Relaxed structures from a DFT study of interstitial Cu at the Ga core of the 30° Shockley partial in GaP (F-43m)

They can include metastable forms and reference structures, such as a clean host or a free molecule. Learned potentials proposed many of the starting structures, and made any amorphous part.

The defect in the dipole's cell (CuGa288P288, charge +1), relaxed in r2SCAN:
577
Lattice="20.6184 -18.908 0.9328 19.5518 18.908 -0.8187 0 0 15.4207" pbc="T T T"
P 12.017 9.041 -0.341
Ga 27.623 9.828 -0.27
P 16.535 5.895 -0.172
Ga 25.442 6.672 -0.188
P 18.741 9.033 -0.156
P 25.413 9.028 -0.196
Ga 14.262 9.819 -0.223
P 14.287 12.187 -0.202
P 21.075 2.741 -0.058
Ga 16.599 3.539 -0.106
Ga 23.29 3.528 -0.079
P 23.226 5.886 -0.137
Ga 18.765 6.674 -0.14
Ga 20.967 9.815 -0.149
P 20.97 12.175 -0.119
Ga 16.529 12.969 -0.128
Ga 23.19 12.959 -0.144
P 23.213 15.318 -0.074
P 16.591 15.332 -0.047
Ga 18.835 16.133 -0.022
P 12.472 -0.443 0.143
Ga 14.627 0.396 0.056
Ga 21.187 0.383 0.056
Ga 25.825 -2.752 0.241
Ga 12.494 -2.808 0.279
P 28.171 -6.673 0.393
P 30.432 -3.447 0.41
Ga 10.317 -6.058 0.452
Ga 30.41 -5.841 0.487
P 10.347 -3.744 0.457
P 8.071 -6.739 0.573
Ga 5.865 -2.789 0.688
Ga 32.714 -2.733 0.803
P 5.909 -0.412 0.822
Ga 3.762 0.424 0.925
P 39.639 -0.406 1.057
Ga 37.435 0.397 1.113
Ga 30.931 0.671 1.108
P 32.993 -0.396 1.2
P 4.062 2.772 1.153
Ga 6.332 3.541 1.219
P 6.387 5.903 1.32
Ga 33.2 3.643 1.442
P 33.216 5.98 1.474
Ga 8.641 6.658 1.503
P 9.215 -0.602 1.615
P 10.988 2.696 1.627
Ga 28.758 6.738 1.628
P 28.745 9.08 1.642
Ga 10.896 9.851 1.562
P 31.008 2.935 1.708
Ga 13.215 3.528 1.736
P 13.164 5.89 1.661
P 26.562 5.902 1.733
Ga 15.402 6.675 1.741
P 15.388 9.037 1.717
Ga 24.3 9.812 1.739
P 17.725 2.746 1.845
Ga 26.614 3.542 1.782
P 19.885 5.888 1.796
Ga 22.107 6.672 1.787
P 22.08 9.03 1.775
Ga 17.624 9.818 1.769
P 17.639 12.18 1.799
P 24.296 12.169 1.765
Ga 19.87 12.967 1.819
P 24.41 2.744 1.854
Ga 19.948 3.53 1.855
P 19.922 15.329 1.896
Ga 22.149 16.129 1.881
P 15.651 -0.4 2.036
P 22.327 -0.405 1.989
P 29.015 -0.376 2.003
Ga 11.306 0.373 1.996
Ga 17.861 0.392 1.995
Ga 24.537 0.386 1.959
P 18.018 -16.142 2.115
Ga 20.243 -15.342 2.085
P 20.237 -3.543 2.113
Ga 15.779 -2.758 2.136
Ga 22.46 -2.761 2.117
P 20.301 -12.982 2.163
Ga 15.88 -12.165 2.217
Ga 22.533 -12.196 2.175
P 15.876 -9.814 2.245
P 22.554 -9.834 2.204
Ga 24.79 -9.053 2.249
Ga 18.097 -9.037 2.203
P 18.071 -6.681 2.189
P 24.783 -6.689 2.225
Ga 20.295 -5.9 2.175
P 13.574 -3.56 2.224
P 26.985 -3.532 2.205
Ga 13.614 -5.919 2.264
Ga 27.019 -5.897 2.293
Ga 9.191 -2.889 2.308
Ga 29.219 -2.708 2.272
P 29.281 -9.869 2.395
Ga 11.421 -9.07 2.373
P 11.406 -6.722 2.401
P 31.534 -6.674 2.447
Ga 6.957 -5.958 2.512
Ga 33.787 -5.922 2.65
P 6.975 -3.607 2.561
Ga 7.217 0.39 2.629
P 33.841 -3.554 2.727
Ga 36.105 -2.775 2.822
P 2.737 -0.409 2.857
Ga 0.542 0.404 2.91
P 36.32 -0.411 3.031
Ga 34.135 0.421 3.094
P 7.502 2.709 3.134
P 34.273 2.784 3.326
Ga 32.098 6.729 3.422
Ga 9.782 3.442 3.48
P 9.777 5.832 3.462
P 12.018 9.038 3.515
Ga 29.868 3.692 3.582
P 29.86 6.018 3.561
Ga 12.015 6.658 3.564
Ga 14.26 9.82 3.633
Ga 27.628 9.846 3.581
P 14.352 2.741 3.705
P 27.717 2.777 3.728
P 16.529 5.887 3.684
P 23.227 5.893 3.715
Ga 18.762 6.671 3.716
Ga 25.441 6.686 3.661
P 18.742 9.031 3.699
P 25.417 9.042 3.657
Ga 20.97 9.817 3.706
P 14.283 12.19 3.655
P 20.982 12.179 3.735
Ga 16.526 12.966 3.728
Ga 23.207 12.969 3.71
Ga 27.831 0.414 3.846
P 21.073 2.744 3.792
Ga 16.589 3.528 3.752
Ga 23.283 3.535 3.768
P 16.582 15.329 3.81
P 23.26 15.333 3.777
Ga 18.822 16.127 3.836
P 18.999 -0.403 3.916
P 25.637 -0.398 3.922
Ga 14.475 0.391 3.934
Ga 21.202 0.387 3.898
P 21.339 -16.138 4.006
Ga 23.578 -15.341 4.02
Ga 19.115 -2.759 4.03
P 12.232 -0.418 4.041
Ga 16.936 -15.335 4.064
P 16.971 -12.974 4.131
P 23.644 -12.981 4.106
Ga 19.195 -12.188 4.099
P 19.205 -9.828 4.128
Ga 21.433 -9.046 4.128
P 21.416 -6.685 4.112
Ga 16.955 -5.905 4.118
Ga 23.648 -5.907 4.137
P 16.902 -3.548 4.06
P 23.595 -3.546 4.068
Ga 12.441 -2.771 4.139
Ga 25.825 -2.754 4.097
Ga 25.887 -12.203 4.171
P 25.916 -9.836 4.19
Ga 14.762 -9.047 4.184
P 14.74 -6.694 4.177
P 28.168 -6.676 4.248
P 12.547 -9.839 4.269
Ga 28.16 -9.055 4.297
Ga 10.261 -5.898 4.316
Ga 30.411 -5.865 4.344
P 10.223 -3.508 4.327
P 30.431 -3.475 4.26
P 8.061 -6.712 4.428
Ga 5.938 -2.79 4.536
Ga 32.702 -2.768 4.649
P 6.191 -0.423 4.632
Ga 3.945 0.396 4.747
P 39.59 -0.411 4.924
P 32.961 -0.402 4.987
Ga 37.398 0.403 4.98
P 4.094 2.759 4.999
Ga 6.351 3.53 5.06
P 6.397 5.896 5.164
Ga 33.222 3.63 5.278
P 33.208 5.969 5.333
Ga 30.966 0.641 5.358
Ga 8.646 6.657 5.351
Ga 10.898 9.847 5.418
P 10.946 2.671 5.507
P 30.998 2.916 5.478
P 13.153 5.872 5.521
Ga 28.74 6.762 5.493
P 28.738 9.098 5.499
Ga 13.196 3.504 5.601
Ga 26.582 3.563 5.634
P 26.548 5.918 5.589
Ga 15.395 6.664 5.596
Ga 22.107 6.671 5.642
P 15.386 9.029 5.57
P 22.079 9.028 5.631
Ga 17.623 9.812 5.623
Ga 24.298 9.809 5.595
P 17.642 12.175 5.65
P 24.29 12.164 5.627
P 17.729 2.746 5.697
P 24.387 2.75 5.707
Ga 19.949 3.531 5.709
P 19.886 5.888 5.65
Ga 19.874 12.965 5.67
P 19.929 15.328 5.741
Ga 22.157 16.134 5.721
P 15.67 -0.406 5.833
P 22.295 -0.407 5.847
P 28.982 -0.393 5.808
Ga 17.872 0.391 5.816
Ga 24.492 0.392 5.817
Ga 20.24 -15.338 5.945
P 18.015 -16.139 5.976
P 20.298 -12.979 6.019
Ga 22.529 -12.189 6.032
P 18.067 -6.684 6.05
Ga 20.291 -5.904 6.033
P 13.576 -3.565 6.045
P 20.231 -3.546 5.972
Ga 15.78 -2.762 5.975
Ga 22.452 -2.763 5.974
Ga 11.178 0.364 6.046
Ga 15.877 -12.172 6.074
P 15.871 -9.82 6.105
P 22.553 -9.829 6.06
Ga 24.79 -9.051 6.106
Ga 18.094 -9.041 6.061
P 24.784 -6.686 6.081
Ga 13.618 -5.922 6.104
P 26.988 -3.53 6.064
Ga 29.236 -2.749 6.128
P 29.283 -9.87 6.248
Ga 11.419 -9.071 6.195
P 11.408 -6.725 6.192
Ga 27.022 -5.9 6.151
P 31.534 -6.679 6.307
Ga 6.951 -5.968 6.381
Ga 9.16 -2.887 6.378
Ga 33.784 -5.917 6.507
P 6.951 -3.623 6.457
P 33.828 -3.545 6.59
P 2.771 -0.403 6.647
Ga 36.094 -2.774 6.676
Ga 0.57 0.404 6.715
Ga 7.087 0.408 6.684
P 36.258 -0.405 6.884
Ga 34.061 0.433 6.988
P 7.465 2.737 7.012
P 9.159 -0.596 7.064
P 34.25 2.789 7.188
Ga 9.759 3.462 7.349
P 9.769 5.844 7.32
Ga 32.09 6.74 7.282
Ga 29.849 3.653 7.415
P 29.862 5.991 7.392
Ga 12.013 6.66 7.42
P 12.019 9.037 7.37
Ga 27.617 9.837 7.442
P 16.536 5.894 7.539
Ga 25.432 6.681 7.526
P 25.409 9.035 7.516
Ga 14.263 9.818 7.484
P 14.289 12.187 7.503
P 14.376 2.74 7.56
P 27.689 2.782 7.559
Ga 16.6 3.538 7.605
Ga 23.277 3.533 7.632
P 23.219 5.89 7.574
Ga 18.766 6.673 7.572
P 18.741 9.032 7.555
Ga 20.968 9.814 7.563
P 20.971 12.173 7.592
Ga 16.532 12.966 7.577
Ga 23.191 12.958 7.567
P 23.215 15.317 7.637
P 25.614 -0.403 7.747
Ga 27.793 0.431 7.672
P 21.065 2.742 7.652
P 16.595 15.329 7.654
Ga 18.838 16.132 7.683
P 18.96 -0.401 7.777
Ga 14.629 0.396 7.767
Ga 21.172 0.384 7.759
P 21.35 -16.139 7.853
Ga 16.923 -15.338 7.92
Ga 23.588 -15.343 7.864
P 16.885 -3.544 7.917
P 23.59 -3.549 7.92
Ga 19.101 -2.758 7.886
P 12.473 -0.442 7.854
P 16.966 -12.978 7.988
P 23.648 -12.983 7.952
Ga 19.191 -12.192 7.956
Ga 25.893 -12.213 8.02
P 19.204 -9.832 7.984
P 25.918 -9.843 8.044
Ga 14.751 -9.043 8.041
Ga 21.432 -9.049 7.985
P 14.724 -6.687 8.034
P 21.415 -6.689 7.967
Ga 16.944 -5.902 7.975
Ga 23.645 -5.909 7.993
Ga 12.495 -2.808 7.99
Ga 25.817 -2.757 7.953
P 12.527 -9.816 8.124
P 28.168 -6.68 8.106
P 30.432 -3.474 8.123
Ga 28.161 -9.06 8.151
Ga 10.316 -6.057 8.164
Ga 30.411 -5.864 8.201
P 10.348 -3.743 8.169
P 8.069 -6.732 8.285
Ga 5.866 -2.789 8.399
Ga 32.702 -2.723 8.517
P 5.912 -0.412 8.532
Ga 3.765 0.424 8.635
P 39.639 -0.406 8.752
Ga 37.436 0.4 8.8
P 32.891 -0.365 8.879
P 4.064 2.772 8.865
Ga 6.334 3.54 8.93
P 6.388 5.902 9.031
Ga 33.175 3.615 9.146
P 33.204 5.959 9.185
Ga 8.642 6.656 9.214
P 9.216 -0.602 9.328
P 10.988 2.696 9.338
P 30.95 2.92 9.303
Ga 28.749 6.744 9.34
Ga 10.897 9.846 9.274
Ga 13.216 3.528 9.447
P 13.164 5.889 9.373
P 26.554 5.908 9.445
P 15.388 9.037 9.426
P 28.741 9.085 9.35
Ga 26.597 3.55 9.509
P 19.885 5.887 9.509
Ga 15.403 6.675 9.451
Ga 22.107 6.671 9.503
P 22.08 9.029 9.488
Ga 17.624 9.818 9.479
Ga 24.299 9.812 9.455
P 17.639 12.18 9.508
P 24.295 12.169 9.479
Ga 19.87 12.967 9.529
P 28.872 -0.404 9.577
P 17.726 2.746 9.558
P 24.396 2.746 9.563
Ga 19.949 3.53 9.571
P 19.921 15.33 9.604
Ga 22.148 16.129 9.59
P 15.652 -0.401 9.748
P 22.3 -0.409 9.693
Ga 11.307 0.373 9.707
Ga 17.862 0.391 9.708
Ga 24.498 0.388 9.666
P 18.019 -16.143 9.823
Ga 20.244 -15.343 9.794
P 20.23 -3.547 9.822
Ga 15.779 -2.759 9.847
Ga 22.451 -2.765 9.828
Ga 30.931 0.638 9.75
P 20.3 -12.983 9.873
Ga 15.87 -12.176 9.93
Ga 22.532 -12.198 9.885
P 22.552 -9.836 9.914
Ga 18.091 -9.043 9.914
P 18.067 -6.686 9.9
P 24.778 -6.694 9.935
Ga 20.29 -5.905 9.886
P 13.574 -3.561 9.935
P 26.969 -3.542 9.918
P 15.869 -9.823 9.955
Ga 24.787 -9.057 9.96
Ga 13.614 -5.92 9.975
Ga 27.014 -5.908 10.007
Ga 9.191 -2.889 10.02
Ga 29.2 -2.729 9.966
P 29.281 -9.871 10.106
Ga 11.419 -9.071 10.086
P 11.405 -6.723 10.112
P 31.538 -6.681 10.159
Ga 6.956 -5.956 10.225
P 6.975 -3.606 10.274
Ga 7.216 0.39 10.341
Ga 33.79 -5.923 10.353
P 33.845 -3.558 10.427
Ga 36.112 -2.783 10.523
P 2.735 -0.409 10.563
Ga 0.54 0.404 10.612
P 36.353 -0.423 10.71
Ga 34.17 0.364 10.794
P 7.502 2.708 10.846
P 34.255 2.752 11.026
Ga 32.098 6.721 11.137
Ga 9.782 3.442 11.191
P 9.777 5.832 11.173
P 12.018 9.038 11.228
Ga 29.869 3.686 11.257
P 29.859 6.012 11.255
Ga 12.015 6.658 11.276
Ga 14.26 9.821 11.341
Ga 27.629 9.843 11.294
P 14.353 2.74 11.417
P 27.72 2.752 11.42
P 16.529 5.888 11.395
P 23.23 5.89 11.43
Ga 18.762 6.671 11.429
Ga 25.445 6.68 11.383
P 18.741 9.033 11.41
P 25.418 9.038 11.372
Ga 20.969 9.818 11.419
P 14.282 12.189 11.362
P 20.98 12.181 11.447
Ga 16.525 12.965 11.437
Ga 23.205 12.97 11.422
Ga 27.77 0.375 11.507
P 21.079 2.743 11.509
Ga 16.59 3.528 11.465
Ga 23.293 3.532 11.492
P 16.582 15.327 11.519
P 23.257 15.335 11.489
Ga 18.82 16.128 11.544
P 19.002 -0.403 11.63
P 25.586 -0.412 11.615
Ga 14.477 0.391 11.646
Ga 21.206 0.386 11.618
P 21.337 -16.138 11.716
Ga 23.576 -15.341 11.731
Ga 19.114 -2.76 11.743
Ga 16.913 -15.344 11.765
P 16.965 -12.981 11.84
P 23.644 -12.981 11.816
Ga 19.189 -12.194 11.808
P 19.201 -9.833 11.838
Ga 21.429 -9.05 11.838
P 21.41 -6.691 11.822
Ga 16.955 -5.906 11.829
Ga 23.641 -5.913 11.848
P 23.583 -3.554 11.777
P 16.902 -3.549 11.771
Ga 12.442 -2.771 11.85
Ga 25.81 -2.763 11.812
P 12.233 -0.418 11.752
Ga 25.887 -12.203 11.881
P 25.917 -9.836 11.9
Ga 14.761 -9.05 11.896
P 14.739 -6.697 11.887
P 12.547 -9.845 11.979
Ga 28.161 -9.053 12.007
P 28.172 -6.674 11.959
Ga 10.261 -5.899 12.027
Ga 30.415 -5.849 12.047
P 10.223 -3.509 12.038
P 30.443 -3.459 11.959
P 8.061 -6.714 12.139
Ga 5.936 -2.789 12.248
Ga 31.077 0.578 12.173
P 6.185 -0.422 12.343
Ga 32.74 -2.753 12.36
Ga 3.939 0.397 12.458
P 39.594 -0.41 12.627
P 33.092 -0.431 12.733
Ga 37.403 0.402 12.683
P 4.092 2.759 12.709
Ga 6.35 3.53 12.77
P 6.397 5.897 12.875
Ga 33.218 3.608 12.994
P 33.213 5.955 13.042
P 31.007 2.899 13.132
Ga 8.646 6.658 13.061
Ga 10.895 9.856 13.128
P 10.945 2.671 13.218
P 13.152 5.873 13.232
Ga 28.751 6.745 13.201
P 28.743 9.085 13.206
Ga 13.195 3.504 13.312
P 26.562 5.895 13.302
Ga 15.394 6.666 13.307
P 15.384 9.031 13.281
P 22.079 9.027 13.342
Ga 17.621 9.815 13.334
Ga 24.299 9.808 13.308
P 24.29 12.163 13.338
P 28.99 -0.41 13.389
P 17.731 2.746 13.409
P 24.414 2.744 13.425
Ga 19.953 3.53 13.423
Ga 26.627 3.531 13.362
P 19.887 5.887 13.362
Ga 22.109 6.669 13.355
P 17.639 12.178 13.363
Ga 19.871 12.968 13.381
Ga 22.152 16.135 13.432
P 15.673 -0.405 13.545
Ga 17.876 0.391 13.531
Ga 24.514 0.386 13.547
P 19.924 15.331 13.453
P 22.31 -0.407 13.566
P 18.001 -16.139 13.681
Ga 20.229 -15.34 13.652
P 20.295 -12.98 13.729
Ga 22.527 -12.191 13.742
Ga 20.291 -5.904 13.745
P 20.232 -3.546 13.684
Ga 15.781 -2.762 13.686
Ga 22.454 -2.764 13.688
Ga 15.874 -12.175 13.784
P 15.872 -9.821 13.815
P 22.551 -9.831 13.769
Ga 24.788 -9.052 13.816
Ga 18.093 -9.042 13.772
P 18.068 -6.684 13.76
P 24.783 -6.688 13.79
Ga 13.618 -5.923 13.814
P 13.577 -3.566 13.756
P 26.986 -3.531 13.769
Ga 29.231 -2.727 13.82
Ga 11.177 0.363 13.756
Ga 11.42 -9.074 13.905
P 11.409 -6.727 13.902
Ga 27.019 -5.897 13.859
P 29.283 -9.868 13.959
P 31.533 -6.669 14.015
Ga 6.951 -5.97 14.093
Ga 9.159 -2.887 14.087
Ga 33.786 -5.923 14.219
P 6.951 -3.624 14.167
P 33.84 -3.559 14.303
Cu 30.327 1.1 14.346
Ga 36.101 -2.772 14.389
P 2.763 -0.401 14.359
Ga 0.56 0.404 14.43
Ga 7.084 0.409 14.394
P 36.308 -0.409 14.6
Ga 34.111 0.402 14.717
P 7.464 2.737 14.722
P 9.157 -0.596 14.772
P 34.246 2.772 14.907
P 9.768 5.845 15.03
Ga 32.097 6.742 14.986
Ga 9.758 3.463 15.059
P 29.874 5.99 15.103
Ga 12.011 6.663 15.13
Ga 29.924 3.643 15.19
P 14.375 2.74 15.269
P 27.746 2.747 15.29
Ga 27.908 0.361 15.424
P 18.971 -0.399 15.491
P 25.665 -0.4 15.47
P 21.343 -16.139 15.562
Ga 16.911 -15.342 15.633
Ga 23.584 -15.343 15.574
P 16.887 -3.541 15.628
P 23.597 -3.548 15.632
Ga 19.104 -2.756 15.598
P 16.967 -12.98 15.698
P 23.647 -12.983 15.662
Ga 19.19 -12.192 15.666
Ga 25.892 -12.211 15.73
P 19.205 -9.832 15.694
Ga 21.433 -9.048 15.695
P 14.727 -6.685 15.744
P 21.417 -6.688 15.677
Ga 16.946 -5.9 15.686
Ga 23.648 -5.907 15.702
P 12.533 -9.814 15.833
P 25.919 -9.841 15.753
Ga 14.754 -9.04 15.75
Ga 28.162 -9.054 15.861
